DFT results

At the optPBE-vdW level, the (11-20) surface of IrSb (P63/mmc) (8.0 Å film) shows a work function Φ of 5.07 eV.
At the r²SCAN level, a neutral oxygen interstitial defect in Hf6GeAs2 (No. 157) (27-atom simulation cell, with respect to the elemental phases) (remark: doubtful) shows a formation energy E_f of -3.85 eV.